At the GGA-PBEsol level, Ag2Al2SSe3 in C2 (remark: doubtful) shows a mean electronic relative permittivity of 7.073 and a long-wavelength refractive index (mean over directions) of 2.659.
According to r2SCAN+D3(BJ), triclinic AsSe2S3F in P1 (remark: doubtful) has a mean electronic relative permittivity of 5.721 and a long-wavelength refractive index (mean over directions) of 2.392.
According to GGA-PBEsol, orthorhombic GaSc4As5 in Imm2 (remark: doubtful) has a mean electronic relative permittivity of 9.817 and a long-wavelength refractive index (mean over directions) of 3.133.
According to GGA-PBEsol, tetragonal BiCa4S2Br in I4/mmm (remark: doubtful) has a mean electronic relative permittivity of 7.003 and a long-wavelength refractive index (mean over directions) of 2.646.
At the r2SCAN+D3(BJ) level, monoclinic CsI2 in C2/m (under biaxial strain of +2% in the (100) plane) shows a mean electronic relative permittivity of 3.903 and a long-wavelength refractive index (mean over directions) of 1.976.
According to r2SCAN+D3(BJ), Ca4MgZnP2As2 in Cm has a mean electronic relative permittivity of 8.098 and a long-wavelength refractive index (mean over directions) of 2.846.
According to r2SCAN+D3(BJ), orthorhombic K3F2Br in Immm has a mean electronic relative permittivity of 2.163 and a long-wavelength refractive index (mean over directions) of 1.471.
At the GGA-PBEsol level, monoclinic CdMg2TeSe2 in Cc shows a mean electronic relative permittivity of 5.884 and a long-wavelength refractive index (mean over directions) of 2.426.
According to r2SCAN+D3(BJ)-ATM, Cs2NbO3F in I4mm has a mean electronic relative permittivity of 3.758, a long-wavelength refractive index (mean over directions) of 1.939 and a birefringence (extraordinary less ordinary index) of -0.268.
Experiment gives MgGeO3 (phase not stated) a refractive index of 1.741 (at 589 nm, least principal value). At the r2SCAN+D3(BJ) level, ilmenite-type MgGeO3 shows a mean electronic relative permittivity of 3.380, a long-wavelength refractive index (mean over directions) of 1.838 and a birefringence (extraordinary less ordinary index) of -0.081.
According to r²SCAN, rhombohedral BiCsSe2 in R3m has a mean electronic relative permittivity of 8.029 and a long-wavelength refractive index (mean over directions) of 2.834.
At the DFT-LDA level, MgBe2HgTe4 in P-42m (remark: doubtful) shows a mean electronic relative permittivity of 9.073 and a long-wavelength refractive index (mean over directions) of 3.012.
At the GGA-PBEsol level, cubic MgNaSb in F-43m (remark: doubtful) shows a mean electronic relative permittivity of 9.619 and a long-wavelength refractive index (mean over directions) of 3.102.
According to GGA-PBEsol, Cs3Au2Cl2Br3 in I4/mmm (remark: doubtful) has a mean electronic relative permittivity of 3.807 and a long-wavelength refractive index (mean over directions) of 1.951.
Measurements on Al2BaO4 (P63) find a refractive index of 1.683 (at 589 nm). At the DFT-LDA level, high-temperature hexagonal Al2BaO4 shows a mean electronic relative permittivity of 3.043, a long-wavelength refractive index (mean over directions) of 1.744 and a birefringence (extraordinary less ordinary index) of 0.011.
At the r2SCAN+D3(BJ) level, orthorhombic BiBa2KO5 in Immm (biaxially strained by -3% in the (010) plane, cell otherwise fixed) shows a mean electronic relative permittivity of 3.901 and a long-wavelength refractive index (mean over directions) of 1.975.
At the r²SCAN level, HfCl4 in I41/amd shows a mean electronic relative permittivity of 4.277, a long-wavelength refractive index (mean over directions) of 2.068 and a birefringence (extraordinary less ordinary index) of -0.151.
According to GGA-PBEsol, monoclinic Au3FrSeS in Cm has a mean electronic relative permittivity of 6.241 and a long-wavelength refractive index (mean over directions) of 2.498.
At the r²SCAN level, monoclinic Sn2CaSrTeS3 in Pm (remark: doubtful: the cells may differ in a second way, such as a distortion that only some of them made, so their differences needn't come from the stated change) shows a mean electronic relative permittivity of 7.197.
According to GGA-PBEsol, orthorhombic Na2Sr2AsPO8 in Amm2 has a mean electronic relative permittivity of 2.813 and a long-wavelength refractive index (mean over directions) of 1.677.
At the AK13 level, trigonal Ag2CaSe2 in P-3m1 (constrained to the SrAg2Se2 lattice) shows a mean electronic relative permittivity of 6.014 and a long-wavelength refractive index (mean over directions) of 2.452.
At the DFT-LDA level, cubic PdBaF6 in Fm-3m shows a mean electronic relative permittivity of 2.304, a long-wavelength refractive index (mean over directions) of 1.518 and a birefringence (extraordinary less ordinary index) of 0.000.
At the GGA-PBEsol level, triclinic InPSSe3 in P1 shows a mean electronic relative permittivity of 7.572 and a long-wavelength refractive index (mean over directions) of 2.752.
According to r²SCAN, BaSr2CaO4 in P4/mmm has a mean electronic relative permittivity of 3.639, a long-wavelength refractive index (mean over directions) of 1.908 and a birefringence (extraordinary less ordinary index) of 0.001.